First-principles data

r2SCAN ΔSCF on r2SCAN+rVV10 geometries gives an O atom (in C6H18N3O3Sn; bonded to 2 O) of the adsorbed product of the step O-Sn(NMe2)3* + O3 → O-Sn(NMe2)2(NMeCH2-OOOH)* (earlier: Sn(NMe2)4 binds at O-H and loses NMe2 as HNMe2) on SiO2(101) (α-cristobalite, single SiOH: 4.9 nm⁻²) (adsorbate coverage of 0.61 per nm²) (remark: not checked against measurements; the product may have lower forms) an initial-state part of the O 1s shift (relative to O bonded to 2 O in gaseous O3) of -4.18 eV.
r2SCAN+rVV10 predicts that single Pt adatom on a free-standing pristine 1T-SnS2 monolayer (remark: this method missed its lab check) has a binding energy (at its deepest site, against the free atom, positive if bound) of 4.97 eV, an energy relative to the free atom (at the transition state for passing through) of -2.69 eV, an energy relative to bulk Pt (at its deepest site) of 1.14 eV and an energy relative to bulk Pt (at the transition state for passing through) of 3.42 eV.
r2SCAN with HSE06 band edges predicts that Ag on Zn's site in ZnInGaO4 (R3m) (with the pure elements as reservoirs) (remark: not checked against measurements) has a formation energy with Fermi level in mid gap of 4.03 eV and a most stable charge with Fermi level in mid gap of 0.00 e.
GGA-PBEsol gives germanium hopping between interstitial positions in GaN (path: the lowest for long-range travel within one plane, charge +2) (remark: a rival form or path lies close; not checked against measurements) a lowest principal value of the saddle's elastic dipole less the ground state's orientation average (positive if it expands the crystal) of -13.5 eV, a middle principal value of the saddle's elastic dipole less the ground state's orientation average (positive if it expands the crystal) of 1.2 eV and a highest principal value of the saddle's elastic dipole less the ground state's orientation average (positive if it expands the crystal) of 13.8 eV.
r²SCAN predicts that diffusion of the Al vacancy along the coincidence interface of Al3Sc(111) with Ti-terminated TiN(111) (lattices matched 1:4 by surface cells, in-plane rotation 0°, TiN lattice strained to fit by -3.4% and -3.4%) (remark: this method missed its lab check; an idealized interface) has a segregation energy from the same defect in bulk Al3Sc (negative if bound) of 0.14 eV.
r2SCAN+rVV10 gives the reaction Si-N + H2S → Si-SH + H-N of one molecule with one Si-N bond in hydrogenated amorphous silicon carbonitride (SiCN:H) with 39% H (modelled as Si36N22C28H54) (at one 1.81 Å bond picked as typical, with the attacked Si bonded to 1 H, 1 N and 2 C, and the leaving N to 3 Si at angles of 109° and 123° to the bond) (remark: the glass is a bond-switching model; includes a lasting rearrangement of the glass) a zero-point correction to the energy of the molecule beside the bond before it reacts (relative to the free gas and the empty glass) of 0.04 eV, a zero-point correction to the transition-state energy (relative to the free gas and the empty glass) of -0.01 eV and a zero-point correction to the reaction energy (from the free gas and the empty glass) of 0.17 eV.
r2SCAN + Landauer transport predicts that Cl at the Σ7 (321)[-111] symmetric tilt grain boundary in bcc Mo (interstitial, 1.08 solute atoms per nm²) (remark: this method missed its lab check on pure metals' clean boundaries; may not be converged) has a specific resistance added to the clean boundary's of 0.054 fΩ m², a specific resistance of 0.821 fΩ m², a mean electron reflection probability of 49.4 % and a Landauer conductance per area of 0.6024 ×10¹⁵ S/m².
scalar-relativistic r2SCAN predicts that the Ca–Sr pair (neutral atoms, isolated) (positive sign corresponds to δ+ on Sr, lowest electronic state obtained) has a dipole moment (2 Å apart) of 0.70 D, a dipole moment (2.2 Å apart) of 1.21 D, a dipole moment (2.4 Å apart) of 1.24 D, a dipole moment (2.6 Å apart) of 1.56 D, a dipole moment (2.8 Å apart) of 1.51 D and a dipole moment (3 Å apart) of 0.69 D.
ωB97M-V/SMD//B3LYP-D4 gives the splitting by OH⁻ dissolved in water of the Si-Si bond between adjacent SiH2 units of the ring SiH2(SiH2)3 (a cluster standing in for amorphous silicon) (3 additional explicit water molecules, 1 M etchant, direct pathway without adduct formation) (remark: this method missed its lab check) a Gibbs energy barrier at 25 °C (largest rise from the reactants or any minimum reached first) of 52.8 kJ/mol, a log10 of the Eyring rate per bond in s⁻¹ (25 °C, 1 mol/L of etchant) of 3.6 and a log10 of the second-order Eyring rate constant per bond in L mol⁻¹ s⁻¹ (25 °C, dilute limit) of 3.6.
PBEsol on rescaled r2SCAN geometries predicts that a free-standing 0.64 nm thick (100) film of TiN (Fm-3m) (3 atomic layers, with 5.6 Cl atoms/nm² adsorbed in an ordered layer on the top face) (remark: not checked against measurements) has an adsorption energy per Cl atom (against ½ Cl2, negative if bound, without zero-point energy) of -2.02 eV.
r2SCAN with HSE06 band edges predicts that carbon incorporated on the aluminum sublattice in CuAu-I Ga0.5Al0.5As (alloy with ordered site occupancies) (remark: such peaks were too low in GaN; this method missed its lab check on levels) has an emission peak if radiative (hole capture at charge 0) of 1.09 eV.
rev-vdW-DF2//r2SCAN+rVV10 gives the reaction MoO2Cl2 → MoOCl2* + O* at a full inhibitor layer of pyridine (bound by pyridine → pyridine*; 2.5 per nm²) on clean Ru(0001) (1.57 nm² periodic slab model) (remark: not checked against measurements) a transition-state energy (relative to the separated reactants) of -0.06 eV, an activation barrier (from the adsorbed state) of 1.80 eV, a shift of the transition-state energy by the inhibitor (inhibited less uninhibited surface, each at its best site) of 2.46 eV and a reaction energy (from the separated reactants to the adsorbed products) of -1.01 eV.
r²SCAN gives an interstitial bromine atom in cubic In2O3 (at the lowest point of the migration energy curve) (remark: a rival form or path lies close; not checked against measurements) a lowest principal value of the elastic dipole (positive if it expands the crystal) (charge +1, Fermi level at the valence band top) of 18.3 eV, a middle principal value of the elastic dipole (positive if it expands the crystal) (charge +1, Fermi level at the valence band top) of 24.7 eV and a highest principal value of the elastic dipole (positive if it expands the crystal) (charge +1, Fermi level at the valence band top) of 35.0 eV.
LAK gives Sn3Zr5Se (P6_3/mcm) (r2SCAN-relaxed structure) a mean Fermi velocity of 3.87 ×10⁵ m/s.
r2SCAN+rVV10 predicts that tetragonal (P42/nmc) Hf0.5Zr0.5O2 with S on 6.25% of the anion sites (0 GPa, Hf16Zr16O60S4 quasirandom supercell, single configuration) (remark: not checked against measurements; the tetragonal cell is distorted, and is tetragonal only on average) has a Hill bulk modulus of 181 GPa and a Hill shear modulus of 61 GPa.
HSE gives the (130) twin boundary in monoclinic HfO2 (remark: not checked against measurements; a lower structure may exist) a grain boundary energy of 1.383 J/m².
B2GP-PLYP-D3(BJ)//ωB97X-D3(BJ) gives gaseous RhO(OH)⁺ (doublet, cation of: hydroxooxorhodium) (remark: spin-contaminated) an electronic energy of the quartet relative to the doublet of 0.25 eV.
transition-state theory on rev-vdW-DF2//r2SCAN+rVV10 predicts that Mo(CO)6 adsorbed on a full inhibitor layer of butyltrihydroxysilane (bound by Si(nBu)(OH)3 + NH2* → SiC4H11O3* + NH3; 3.4 per nm²), less one molecule per cell, on NH2/NH-terminated amorphous Si3N4 (4.3 NH2/nm², 4.3 NH/nm²) (1.16 nm² supercell, gas pressure 10 Pa) (remark: not checked against measurements; one patch of a glass that a learned potential made; the reference layer relaxed to a lower form; the slab has a lower form; with estimated vibrations) has a log10 of the equilibrium fractional coverage by the intact molecule, ignoring reactions (250 °C) of -6.2.
r²SCAN gives an interstitial carbon atom in β-Ga2O3 (C2/m) (total spin moment of 1 μB in the +3 charge state and 0 μB in the +2 charge state, with a metastable structure in the +3 charge state) (remark: one charge is never the lowest (negative U); from an extrapolated curve; such values missed their lab check) a relaxation energy (charge +3, from the geometry of charge +2) of 1.47 eV.
HSE06 ΔSCF on r2SCAN+rVV10 geometries predicts that a Cl atom (in Cl3Hf; bonded to Hf; one of 3 alike) of reacted HfCl4 (split into Cl3FHf (with F from the slab, on F) and Cl (on Si)) on F-terminated Si(111) (one F per top-layer Si atom) (adsorbate coverage of 0.87 per nm²) (remark: its lab check passed, but had no case like this; an idealized termination; other products may be lower) has a core-level Cl 2p3/2 binding energy (from the vacuum level of the adsorbate-free surface, calibrated to one measured line) of 205.18 eV.
rev-vdW-DF2//r2SCAN+rVV10 predicts that the reaction O-H* + Ru(tmm)(CO)3 → O-Ru(CO)3(tmm·H)* (Ru(tmm)(CO)3 = tricarbonyl(trimethylenemethane)ruthenium) on a-TiO2 (4.1 OH/nm²) (1.46 nm² periodic slab model) (remark: not checked against measurements; one patch of a glass that a learned potential made) has a reaction energy (from the separated reactants to the adsorbed products) of -1.02 eV.
harmonic transition-state theory on r2SCAN+rVV10//rev-vdW-DF2 predicts that splitting of chemisorbed SiClCH3 into adsorbed SiCH3 and a chlorine adatom on Si-terminated MoSi2(112) with the tetragonal structure (remark: the same calculation in rev-vdW-DF2 missed its lab check on barriers; the surface itself rearranges) has a log10 of the backward rate constant in s⁻¹ (300 °C, per site at unit coverages) of 5.6.
rev-vdW-DF2 predicts that atomic Al adsorbed on Rh(111) has a shortest bond from adsorbate Al to surface Rh of 2.42 Å.
PBEsol + dilute-defect thermodynamics gives an aluminum-on-nickel antisite defect in Al3Ni5 (Cmmm) (one of 4 equivalent ..2/m sites per conventional cell, with a < b) (remark: not checked against measurements) an effective (Arrhenius) formation energy at 300 °C (stoichiometric crystal) of 1.30 eV, an effective (Arrhenius) formation energy at 300 °C (0.2 at.% excess Al) of 0.86 eV and an effective (Arrhenius) formation energy at 300 °C (0.2 at.% excess Ni) of 1.74 eV.
HSE06 ΔSCF on r2SCAN geometries predicts that a Zn atom (neighbours O at 1.85, 1.90 and 1.92 Å; nearest metal Zn at 2.72 Å; 1.73 Å from the defect) at an O vacancy (charge +2; the missing O was bonded to 2 In and 2 Zn; nearest metals Zn at 1.7 Å, In at 2.6 Å, Ga at 3.0 Å, Zn at 3.1 Å and Zn at 3.2 Å) in amorphous phase of In-Ga-Zn-O with 1:1:2 cation stoichiometry (remark: not checked against measurements; a learned potential made the glass; includes a lasting rearrangement of the glass; without the cell's charged background, about 0.2 eV higher per unit of positive charge) has a core-level Zn 2p binding-energy shift (relative to its element's mean in the defect-free film) of 0.97 eV.
r²SCAN gives an O atom (bonded to 1 In, 1 Ga and 2 Zn at 1.87 to 2.13 Å) in amorphous phase of In-Ga-Zn-O with 2:1:1 cation stoichiometry (no defects, quench #6) (remark: such values missed their lab check; a learned potential made the glass) a quadrupole coupling C_Q of ¹⁷O of 2.57 MHz and a field-gradient asymmetry η of 0.83.
transition-state theory with Eckart tunneling on PW6B95-D3(BJ)//ωB97X-D3(BJ) gives PtCl2(CO)2 + CH3CH(CH3)OH → Pt(CH3CH(CH3)O)Cl(CO)2 + HCl (protonolysis, gas phase) (remark: the same calculation in ωB97M-V missed its lab check on rates) a log10 of the rate constant in cm³ molecule⁻¹ s⁻¹ (100 °C, high-pressure limit) of -28.1, a log10 of the rate constant in cm³ molecule⁻¹ s⁻¹ (200 °C, high-pressure limit) of -25.5, a log10 of the rate constant in cm³ molecule⁻¹ s⁻¹ (300 °C, high-pressure limit) of -23.8 and a log10 of the rate constant in cm³ molecule⁻¹ s⁻¹ (400 °C, high-pressure limit) of -22.6.
scalar-relativistic MP2 gives the F–Pb pair (neutral atoms, isolated) (lowest electronic state found, relative to the separated-atom limit) (remark: not checked against measurements; lacks spin-orbit coupling, which matters here) an interaction energy (1.5 Å apart) of 2.722 eV, an interaction energy (1.6 Å apart) of -0.772 eV and an interaction energy (1.8 Å apart) of -4.010 eV.
harmonic transition-state theory on RPBE//rev-vdW-DF2 gives the reaction Co(acac)* + H* → Co* + Hacac* on Si-terminated CoSi2(111) (Hacac: acetylacetone (enol), acac: acetylacetonate) a log10 of the forward rate constant in s⁻¹ (200 °C, per site at unit coverages) of 6.0, a log10 of the forward rate constant in s⁻¹ (300 °C, per site at unit coverages) of 7.5, a log10 of the forward rate constant in s⁻¹ (400 °C, per site at unit coverages) of 8.5 and a log10 of the backward rate constant in s⁻¹ (300 °C, per site at unit coverages) of 12.9.
HSE06 on r2SCAN+rVV10 geometries predicts that wurtzite GaN co-doped with Ca (16.7% of cation sites) and Ti (16.7% of cation sites) (stress-free, single Ga32Ca8Ti8N48 special quasirandom structure, collective polarization reversal through the hexagonal-BN-like intermediate) has a calculated band gap (at the transition state) of 2.00 eV.
r2SCAN ΔSCF predicts that an O atom (bonded to 1 Ti at 2.25 Å and 4 Hf at 2.27 to 2.50 Å; 2.2 Å into the monoclinic HfO2(010) from the electrode's outer plane) in a stack of HfO2 (monoclinic, (010) orientation) between TiN(001) electrode layers (remark: atoms' shifts narrowly missed their lab check; one small model of the interface; the stack has a lower, rebuilt form; the oxide's binding energies are probably too high) has a core-level O 1s binding energy (from the Fermi level, calibrated to one measured line) of 531.43 eV.
CCSD(T)//ωB97X-D3(BJ) gives gas-phase formation of the bare Sb⁺ ion via e⁻ + Sb(NH2) → Sb⁺ + NH2 + 2e⁻ (remark: not checked against measurements; a ground state's spin is unsure; an atom's spin-orbit lowering may be too small) a thermochemical threshold energy at 0 K of 10.96 eV.